DFT results

1. a 5-atom Sn cluster on a free monolayer of MoS2, with one top S in 16 missing, unreacted with the surface: rev-vdW-DF2 (remark: the same calculation in r2SCAN+rVV10 missed its lab check; the flat form isn't level) energy of the heaped or upright form less the flat-lying form -0.59 eV
2. hydroxylated α-Al$_2$O$_3$(0001) slab carrying 15.3 bridging OH groups per square nanometre, reaction OH* + H2O2 → OOH* + H2O (surface group's replacement), 1.37 nm² cell: r2SCAN+rVV10 (remark: not checked against measurements; a lower path may exist; the product isn't quite the equation's) activation barrier (from the adsorbed state) 2.88 eV, transition-state energy (relative to the separated reactants) 2.05 eV, reverse barrier (from the adsorbed products) 0.84 eV
3. 4H-SiC (P63mc), C on Si's site next to Ti on Si's site, in its lowest form at each charge: r2SCAN (remark: not checked against measurements) transition level above valence band (0/-1) 2.49 eV, pressure coefficient of the transition level's height above the valence band (0/-1) 10 meV/GPa, pressure coefficient of the transition level's depth below the conduction band (0/-1) -7 meV/GPa
4. MgO (Fm-3m), Tc on Mg's site, charge 0, spin 1/2, about D4h symmetry, nucleus: Tc with 6 O at 2.15 to 2.21 Å, part of the defect and with the most spin: HSE06 (remark: transition-metal guests' couplings missed their lab check; the orbital term is left out, and may be large) principal ⁹⁹Tc hyperfine value (smallest in size) -229 MHz, principal ⁹⁹Tc hyperfine value (middle in size) -229 MHz, principal ⁹⁹Tc hyperfine value (largest in size) -626 MHz, core-polarization part of the isotropic ⁹⁹Tc hyperfine coupling -70.6 MHz
5. a-Ga-Zn-O (cation ratio Ga:Zn = 1:1), Ga atom (neighbours O at 1.83, 1.86, 1.86 and 1.87 Å; nearest metal Ga at 2.91 Å; 2.4 Å from the defect) at interstitial H (charge +1; as a hydroxyl; nearest metals Ga at 2.4 Å, Zn at 2.4 Å, Ga at 2.7 Å, Ga at 2.7 Å and Zn at 2.9 Å): HSE06 on r2SCAN geometries (remark: such values missed their lab check; a learned potential made the glass; includes a lasting rearrangement of the glass) quadrupole coupling C_Q of ⁷¹Ga -15.5 MHz, field-gradient asymmetry η 0.82
6. the reaction Al(N(CH3)2)2(iPr-amd)* → Al(N(CH3)2)2* + iPr-amd* on Al/Cu-terminated θ-CuAl2(101), iPr-amd: N,N'-diisopropylacetamidinate: optB88-vdW//rev-vdW-DF2 (remark: this method puts whole depositions too far uphill) reaction energy (each species adsorbed separately) 0.21 eV
7. Al(CH$_3$)$_2$Cl* → Al(CH$_3$)$_2$* + Cl* on an IrAl(110) slab (Al/Ir-terminated) with a preadsorbed Cl coverage of 7.8 nm⁻², 1.02 nm² cell: optB88-vdW//rev-vdW-DF2 (remark: the same calculation in rev-vdW-DF2 missed its lab check on clean surfaces' barriers; the layer rearranges into a higher form than its reference, and a lower one may exist; no saddle was found on the path; the clean surface's value is doubtful) energy of the proposed path's top less that on the clean surface, both relative to the gas 3.49 eV
8. V_In near the Al$_2$O$_3$/In-terminated InP(001) interface, 3.5 Å into the InP from interface 1, the upper cation-terminated (001) face of InP against Al2O3, at a site bonded to 4 P, Fermi level at the VBM of InP, against tetragonal In: HISS (remark: one site in one model; a hybrid's energy for a metal is a doubtful reference; not checked against measurements) formation energy (charge -2) 6.45 eV, formation energy (charge -3) 7.85 eV
9. a-In-Ga-O (cation ratio In:Ga = 1:1), In atom (bonded to 5 O; 3.60 Å from the defect) at interstitial H (charge -1; as H on metal; nearest metals In at 1.8 Å, In at 2.1 Å, Ga at 2.7 Å, In at 3.2 Å and Ga at 3.4 Å): LAK on r2SCAN geometries (remark: such values missed their lab check, which had only other elements; a learned potential made the glass; usually not the lowest form at this charge; includes a lasting rearrangement of the glass) quadrupole coupling C_Q of ¹¹⁵In 195 MHz
10. monoclinic HfO$_2$ (P2$_1$/c), Sn$_{\mathrm{Hf}}$–In$_{\mathrm{Hf}}$ complex, charge 0, spin 1/2, about C1 symmetry, nucleus: In with 7 O at 2.10 to 2.38 Å, part of the defect, 2.22 Å from the atom with the most spin: DD-PBE0 on HSE06 geometries (remark: a lower, rearranged state exists; the isotropic part lacks core polarization) isotropic ¹¹⁵In hyperfine coupling a -62.9 MHz, axial ¹¹⁵In hyperfine coupling b (A∥ = a + 2b) -1.63 MHz
11. a-Ga-Zn-O (cation ratio Ga:Zn = 1:5), Zn atom (bonded to 4 O; 3.08 Å from the defect) at an O vacancy holding one H (charge +1; as H on metal; the missing O was bonded to 4 Zn; nearest metals Zn at 1.9 Å, Zn at 2.0 Å, Zn at 2.0 Å, Zn at 2.4 Å and Zn at 3.1 Å): HSE06 on r2SCAN geometries (remark: such values missed their lab check; a learned potential made the glass) quadrupole coupling C_Q of ⁶⁷Zn -18.6 MHz
12. carbon-doped oxide (SiCOH) with one CH3 for every three Si (amorphous Si$_{30}$C$_{10}$O$_{55}$H$_{30}$ model), reaction Si-O + CH3OH → Si-OCH3 + H-O of one molecule with one Si-O bond, at one 1.64 Å bond picked as typical, with the attacked Si bonded to 3 O and 1 C, and the leaving O to 2 Si at an angle of 132° to the bond: r2SCAN+rVV10 (remark: the glass is a bond-switching model) zero-point correction to the energy of the molecule beside the bond before it reacts (relative to the free gas and the empty glass) 0.04 eV, zero-point correction to the transition-state energy (relative to the free gas and the empty glass) -0.06 eV, zero-point correction to the reaction energy (from the free gas and the empty glass) 0.05 eV
13. diamond-cubic Ge, F$_{\mathrm{i}}$–V$_{\mathrm{Ge}}$ complex, at the measured lattice, charge 0, spin 1/2, about Cs symmetry, nucleus: Ge with 4 Ge at 2.45 Å, 4.0 Å from the atom with the most spin: PBEsol on HSE06 geometries (remark: sensitive to the k-mesh; rough, as it's sensitive to the k-mesh; the isotropic part lacks core polarization) isotropic ⁷³Ge hyperfine coupling a -18.8 MHz, axial ⁷³Ge hyperfine coupling b (A∥ = a + 2b) -2.09 MHz
14. bixbyite In2O3 (Ia-3), Mo on In's site next to interstitial O, charge +3, on the In site with 6 O at 2.13 to 2.23 Å, atom: Mo with 7 O at 1.84 to 2.10 Å, part of the defect: HSE06 ΔSCF on r2SCAN geometries (remark: such values missed their lab check, which had only other elements) core-level Mo 3d binding-energy shift (relative to Mo on In's site at charge +3) 0.00 eV
15. a-Ga-Zn-O (cation ratio Ga:Zn = 2:1), O atom (bonded to 1 Ga and 2 Zn; to 1 Ga and 3 Zn without the defect; 3.19 Å from the defect) at interstitial H (charge -1; as a hydroxyl; nearest metals Ga at 2.4 Å, Zn at 2.5 Å, Zn at 3.1 Å, Ga at 3.1 Å and Zn at 3.2 Å): HSE06 on r2SCAN geometries (remark: such values missed their lab check; a learned potential made the glass; it may ionize in a larger cell; metals trap two of the electrons) quadrupole coupling C_Q of ¹⁷O 5.07 MHz
16. Ir(111)-(2×2) with 0.25 ML of O in fcc sites, surface Ir atom (bonded to 9 Ir, and to C of the adsorbate; 1.2 Å below the adsorbate-free surface's top heavy atom) beside intact adsorbed CH3, coverage 0.98 per nm²: r2SCAN+rVV10 shortest bond length Ir-Ir 2.72 Å, longest bond length Ir-Ir 2.75 Å, bond length Ir-C (to the adsorbate) 2.10 Å
17. (110)-stacked superlattice of perovskite-structured SrTiO$_3$ and SrZrO$_3$, 3 and 1 cation planes in turn, stress-free, space group P21, pseudocubic axes a ≤ b, single domain at 0 K and fixed strain: r2SCAN+rVV10 with PBEsol's Born charges and ε∞ (remark: this method missed its lab check; the cell is polar, so this may be a frozen ferroelectric's response; omits the quantum motion that keeps real SrTiO3 non-polar) permittivity between fields of ±1 MV/cm (normal to the layers) 85.7, polarization induced by 1 MV/cm (normal to the layers) 7.50 μC/cm², energy density stored at 1 MV/cm (normal to the layers) 3.73 J/cm³
18. SiO$_2$(101) (α-cristobalite, 4.9 single silanols/nm²), reaction O-H* + O-Sn(NMe2)3* → (O)2Sn(NMe2)2* + HNMe2 (later ligand exchange; following O-H* + Sn(NMe2)4 → O-Sn(NMe2)3* + HNMe2; the grafted Sn is bonded to one O of the surface), 1.63 nm² cell: RPBE//r2SCAN+rVV10 (remark: r2SCAN+rVV10 missed its lab check on barriers; a higher saddle may lie on the way; the saddle covers only a later part of the step; the saddle covers only part of the step) reverse barrier (from the adsorbed products) 0.26 eV
19. a-InGaZnO$_4$ (cooling rate 3 K/ps), O atom (bonded to 1 In, 1 Ga and 1 Zn; 3.60 Å from the defect) at interstitial H (charge -1; as H on metal; nearest metals Zn at 1.6 Å, Ga at 1.7 Å, Zn at 3.0 Å, Ga at 3.2 Å and In at 3.3 Å): r2SCAN (remark: such values missed their lab check; a learned potential made the glass; usually not the lowest form at this charge) quadrupole coupling C_Q of ¹⁷O 5.19 MHz, field-gradient asymmetry η 0.41
20. the fifth transition state in the aqueous cleavage of the B-N bond of B(NH2)2-NHB(NH2)2 (a cluster model of boron nitride) by HF with H3O⁺, 3 further explicit waters, etchant at 1 mol/L, its parts already together, associative path; at this point: B-N breaks: B3LYP-D4/C-PCM B-N distance (bond to the leaving group) 2.459 Å, magnitude of the imaginary frequency 102 cm-1
21. Zn2SnO4 (P4122) with Zr on 3.12% of the Zn sites (7.7×10²⁰ cm⁻³), periodic array of neutral dopants, site beside 6 O, at the undoped r2SCAN lattice, site symmetry 2, no spin-orbit coupling: r2SCAN (remark: the same calculation in HSE06 missed its lab check; another form is close in energy, and other methods may prefer it) optical effective mass along c (undoped host with as many electrons in rigid bands) 0.465 m_e, optical effective mass perpendicular to c (undoped host with as many electrons in rigid bands) 0.474 m_e
22. O on N's site near the interface of Si3N4 on the polar faces of GaN, 1.4 Å into the GaN from interface 1, the Ga face, (0001), of GaN against Si3N4: HSE06 (remark: one site in one model; one charge is only metastable; this method missed its lab check) transition level above valence band of GaN (+1/-1) 3.79 eV
23. TiN (Fm$\bar{3}$m), freestanding 1.06-nm-thick (100)-oriented thin film, 5 atomic layers, with 5.6 O atoms/nm² adsorbed in an ordered layer on the top face, 300 K, current along [001]: PBEsol on rescaled r2SCAN geometries (remark: not checked against measurements; partly reconstructed from the ideal cut) ballistic conductance per width (Fermi level shifted by -0.2 eV) 11.1 G₀/nm, ballistic conductance per width (Fermi level shifted by -0.1 eV) 11.3 G₀/nm, ballistic conductance per width (Fermi level shifted by +0.1 eV) 12.6 G₀/nm, ballistic conductance per width (Fermi level shifted by +0.2 eV) 13.8 G₀/nm
24. freestanding (111)-oriented monoclinic ZrO$_2$ (P21/c) thin film with a thickness of 6 cation layers, bare, doped with 2 Gd for Zr and 1 O vacancy per 49 Å² cell, dopants in the middle layers: r2SCAN on r2SCAN+rVV10 geometries (remark: not checked against measurements) solution energy (taking up bixbyite Gd2O3 and giving off monoclinic ZrO2) 0.637 eV per Gd, magnitude of the change on doping in the vacuum-level step 0.25 eV
25. clean Si$_{0.5}$Ge$_{0.5}$(100)-p(2×2) with buckled dimers, surface Ge atom (bonded to 3 Si, and to Pt of the adsorbate; 0.6 Å below the adsorbate-free surface's top heavy atom) beside reacted Pt(MeCp)Me3 (split into C8H13Pt (on Ge and Si) and CH3 (on Si)), coverage 0.82 per nm²: r2SCAN on r2SCAN+rVV10 geometries (remark: one random arrangement of the alloy; other products may be lower) Bader charge of Ge (ground state) -0.02 e, Bader charge of Ge (with the core hole, counting its charge) -0.55 e
26. cubic BAs (F$\bar{4}$3m), H$_{\mathrm{i}}$–As$_{\mathrm{B}}$ complex, charge +1, C3v symmetry, local vibrational mode: the 2nd highest of 2, a bend or wag of H across its bond to As, 2-fold degenerate: r2SCAN (remark: the cell may be too small) isotope shift of the harmonic wavenumber (D in place of the defect's H) -296.3 cm-1, harmonic H/D wavenumber ratio (D in place of the defect's H) 1.360
27. anatase TiO$_2$ (I4$_1$/amd), Co$_{\mathrm{Ti}}$ center, charge 0, spin 1/2, about C2v symmetry, nucleus: O with 2 Ti at 1.90 to 1.98 Å and 1 Co at 1.91 Å, 1.91 Å from the atom with the most spin, mean of 2 alike: HSE06 (remark: a lower, rearranged state exists) net p spin on the atom (in its PAW sphere) -0.031 electrons
28. Si$_3$H$_8$* → SiH$_3$SiH$_2$SiH$_2$* + H* on Si-terminated C54-TiSi$_2$(111) with preadsorbed N(CH$_3$)$_2$ at 3.7 nm⁻², 1.36 nm² cell: harmonic transition-state theory on rev-vdW-DF2 (remark: this method missed its lab check on clean surfaces' barriers; the layer rearranges into a higher form than its reference, and a lower one may exist; an adsorbed state may be short-lived; the surface itself rearranges) log10 of the backward rate constant in s⁻¹ (300 °C, per site at unit coverages) 4.2
29. polar HfO$_2$ (Pca2_1, No. 29) with 12.5% overall cation-site La occupancy built up by successively filling adjacent cation layers parallel to the bc plane and 3.12% of the O positions left empty to compensate, stress-free, Hf28La4O62 cell, uniform polarization reversal with the polar and spacer layers swapping roles: HSE06 on r2SCAN+rVV10 geometries (remark: not checked against measurements) switching barrier 69.6 meV per formula unit
30. Ti at the Σ9 symmetric tilt boundary with GB plane (221) and tilt axis [1$\bar{1}$0] in bcc W, one solute atom per 0.90 nm²: PBEsol (remark: only its sign in r2SCAN was checked against measurements) Rice-Wang change in the work of separation per solute atom (negative if embrittling) (solute at its most stable site on either fracture surface) -0.61 eV
31. reaction Rh(Me-amd)(CO)2* → Rh(CO)2* + Me-amd* on Rh(111) precovered with 5.7 NH per nm², 1.57 nm² cell, Me-amd: N,N'-dimethylacetamidinate: RPBE//rev-vdW-DF2 (remark: the barrier may be too high, as the path starts above the reactants' lowest state; it binds differently on the clean surface) energy of the transition state less that on the clean surface, both relative to the gas 1.40 eV
32. an extra Au atom in amorphous Ni50Ta50, relaxed from the largest voids, mean over sites: r2SCAN (remark: a learned potential made the glass) Bader charge of Au (at rest) -1.28 e, Bader volume of Au (at rest) 20.2 Å³, magnetic moment of Au (at rest) 0 μB, distance from Au to its nearest atom (at rest) 2.55 Å